Simulation summary

Compound & Space group & Case & Method & Remark & Result \\
\hline
monoclinic Ca2Ge3O8 & No. 12 & - & Boltzmann equation in r2SCAN & - & share of the lattice thermal conductivity that is tunnelling between modes at 300 K by the Boltzmann equation in r2SCAN 6.38 %; ratio of the best direction's lattice thermal conductivity to the worst's at 300 K by the Boltzmann equation in r2SCAN 1.66; lattice thermal conductivity in r2SCAN at 300 K in the worst direction 6.07 W/(m K); mean width of the phonons, as a share of their frequency, at 300 K by the Boltzmann equation in r2SCAN 2.51 %; mean lattice thermal conductivity at 300 K by the Boltzmann equation in r2SCAN 7.59 W/(m K) \\
scheelite-type neodymium(III) arsenate & - & temperature: 300, mass of: Nd, mass: 209.0 & Boltzmann equation in r2SCAN, with Nd's mass set to 209 & - & share of the lattice thermal conductivity that is tunnelling between modes at 300 K by the Boltzmann equation in r2SCAN, with one element's mass changed 2.49 %; share of the heat-carrying phonons' scattering that is by four-phonon collisions at 300 K by the Boltzmann equation in r2SCAN, with one element's mass changed 2.7 %; free path beyond which half of the heat is carried at 300 K by the Boltzmann equation in r2SCAN, with one element's mass changed 61.5 nm; lattice thermal conductivity along a at 300 K by the Boltzmann equation in r2SCAN, with one element's mass changed 8.69 W/(m K); lattice thermal conductivity along b at 300 K by the Boltzmann equation in r2SCAN, with one element's mass changed 8.69 W/(m K); lattice thermal conductivity along c at 300 K by the Boltzmann equation in r2SCAN, with one element's mass changed 6.31 W/(m K) \\
monoclinic Ga2Cu2Te3S & No. 5 & - & HSEsol & - & net moment 0.00 μB per atom \\
orthorhombic InMg2AgS4 & No. 31 & temperature: 300 & Boltzmann equation in r2SCAN & - & mean lattice thermal conductivity at 300 K by the Boltzmann equation in r2SCAN 2.47 W/(m K); lattice thermal conductivity in its worst direction at 300 K by the Boltzmann equation in r2SCAN 2.01 W/(m K); ratio of the best direction's lattice thermal conductivity to the worst's at 300 K by the Boltzmann equation in r2SCAN 1.47; mean width of the phonons, as a share of their frequency, in r2SCAN at 300 K 2.2 %; share of the lattice thermal conductivity that is tunnelling between modes in r2SCAN at 300 K 5.78 % \\
NaTi2O4 & Pnma & (001) surface & DFT (r2SCAN) & - & surface energy 0.84 J/m² \\
cubic IrBiTe & No. 198 & - & r2SCAN's bands fitted to HSE06's (with spin-orbit coupling) & - & band gap of the bands used, in HSE06 with spin-orbit coupling 0.86 eV \\
cubic cerium monoxide & No. 225 & - & DFT (r2SCAN) & the magnetic order is undecided & largest atomic moment 0.72 μB; magnetisation 0.00 T; size of the spin polarisation at Fermi level 0.00 % \\
tetragonal Ag2Pd5Sb & No. 139 & - & r2SCAN, harmonic & - & lowest optical phonon at Γ (negative if imaginary) by r2SCAN 88 cm⁻¹; highest phonon at Γ without the LO shift by r2SCAN 198 cm⁻¹; lowest phonon among the waves that double the cell (negative if imaginary) by r2SCAN -19 cm⁻¹; most imaginary phonon (negative, or 0 if there is none) by r2SCAN -19 cm⁻¹; top of the phonon spectrum by r2SCAN 201 cm⁻¹ \\
trigonal Er2SiBr2 & No. 164 & - & HSE06+D3 & 4f levels left out & computed band gap 0.19 eV \\
hexagonal 2,5,8-triazido-s-heptazine & No. 176 & - & hybrid DFT (HSE06) & - & energy of formation 0.45 eV per atom \\
wurtzite MgSe & P63mc & - & r2SCAN+rVV10 & - & volume 26.0 Å³ per atom \\
monoclinic bismuth diselenide & No. 12 & - & hybrid DFT (HSE06) & - & computed band gap 1.24 eV \\
Y7Cu3Te12 & P1 & - & r2SCAN's bands fitted to HSE06's (with spin-orbit coupling) & - & band gap of the bands used, in HSE06 with spin-orbit coupling 0.71 eV \\
orthorhombic Ti2PbO6 & No. 60 & gap: HSE06, wavelength: 589, thickness: 500 & r2SCAN with independent particles and HSE06's gap, at 589 nm & - & refractive index at 589 nm, if that lies below the direct gap 2.507; birefringence at 589 nm, if that lies below the direct gap 0.132 \\
tetragonal InTh2 & No. 140 & (312) facet & DFT (r2SCAN) & - & work function 3.42 eV \\
orthorhombic VMnO4 & No. 74 & - & hybrid DFT (HSE06) & - & energy of formation -2.17 eV per atom \\